compound	symmetry	system	functional	result
TiCo$_2$ZnGe$_2$	#164	-	TPSS	density of electronic states g(E) within roughly 0.2 eV on either side of the Fermi level 0.705 states/eV per atom
B19 MoPt	-	under biaxial strain of -1.6% in the (010) plane	r²SCAN+SOC	density of electronic states g(E) within roughly 0.2 eV on either side of the Fermi level 0.696 states/eV per atom; average v$_F$ 3.616 10⁵ m/s; E$_{strain}$ 15.46 meV/atom; mean in-plane normal stress in the tension-positive convention -10.14 GPa